Computed values

When a Ga atom (bonded to 4 O; to 5 O without the defect; 3.17 Å from the defect) at an O vacancy holding one H (charge -1; as H on metal; the missing O was bonded to 2 In and 1 Ga; nearest metals Ga at 1.6 Å, In at 2.4 Å, In at 2.5 Å, Ga at 3.2 Å and Ga at 3.4 Å) in amorphous indium-gallium oxide (1:2 In:Ga) is calculated with LAK on r2SCAN geometries (remark: such values missed their lab check; a learned potential made the glass; metals trap two of the electrons, and in HSE06 such forms are almost never as stable as charge +1; includes a lasting rearrangement of the glass), the ⁷¹Ga C_Q is -29.6 MHz. We ran HSE06 on r2SCAN geometries on a Ga atom (bonded to 4 O; 3.96 Å from the defect) at an O vacancy (charge 0; the missing O was bonded to 3 Ga; nearest metals Ga at 1.9 Å, Ga at 2.2 Å, Ga at 2.4 Å, Ga at 2.6 Å and Ga at 3.9 Å) in amorphous indium-gallium oxide (1:5 In:Ga) (remark: such values missed their lab check; a learned potential made the glass) and found that its ⁷¹Ga C_Q is 33.4 MHz. We ran LAK on r2SCAN geometries on a Ga atom (bonded to 5 O; 2.83 Å from the defect) at interstitial H (charge -1; as H on metal; nearest metals Ga at 1.6 Å, Ga at 1.8 Å, Ga at 2.8 Å, Ga at 2.8 Å and Ga at 3.0 Å) in amorphous Ga<sub>2</sub>O<sub>3</sub> (remark: such values missed their lab check; a learned potential made the glass; usually not the lowest form at this charge; includes a lasting rearrangement of the glass) and found that its ⁷¹Ga C_Q is -13.9 MHz. When a Ga atom (bonded to 4 O; 2.70 Å from the defect) at interstitial H (charge -1; as H on metal; nearest metals Ga at 1.6 Å, Ga at 2.7 Å, Zn at 2.8 Å, Zn at 3.0 Å and Ga at 3.0 Å) in amorphous gallium-zinc oxide (2:1 Ga:Zn) is calculated with HSE06 on r2SCAN geometries (remark: such values missed their lab check; a learned potential made the glass; usually not the lowest form at this charge; includes a lasting rearrangement of the glass), the ⁷¹Ga C_Q is 31.6 MHz. When a Ga atom (bonded to 4 O; 2.53 Å from the defect) at interstitial H (charge +1; as a hydroxyl; nearest metals Ga at 2.4 Å, Ga at 2.4 Å, Ga at 2.4 Å, Ga at 2.5 Å and Ga at 2.9 Å) in amorphous gallium-zinc oxide (5:1 Ga:Zn) is calculated with LAK on r2SCAN geometries (remark: such values missed their lab check; a learned potential made the glass), the ⁷¹Ga C_Q is -8.4 MHz. We ran DFT (r2SCAN) on a Ga atom (bonded to 5 O; 3.29 Å from the defect) at interstitial H (charge -1; as H on metal; nearest metals In at 1.8 Å, In at 3.0 Å, Ga at 3.1 Å, Ga at 3.2 Å and Ga at 3.2 Å) in amorphous oxide with a metal composition of In:Ga:Zn = 1:4:1 (remark: such values missed their lab check; a learned potential made the glass; usually not the lowest form at this charge; includes a lasting rearrangement of the glass) and found that its ⁷¹Ga C_Q is -9.3 MHz and its η (EFG) is 0.63. We ran DFT (r2SCAN) on a Ga atom (bonded to 5 O; 3.98 Å from the defect) at an O vacancy holding one H (charge +1; as H on metal; the missing O was bonded to 1 In, 1 Ga and 1 Zn; nearest metals In at 1.7 Å, Zn at 2.1 Å, Ga at 2.4 Å, In at 3.2 Å and In at 3.4 Å) in amorphous oxide with a metal composition of In:Ga:Zn = 2:3:1 (remark: such values missed their lab check; a learned potential made the glass; includes a lasting rearrangement of the glass; the sign means little, as η is near 1) and found that its ⁷¹Ga C_Q is -19.1 MHz and its η (EFG) is 0.97.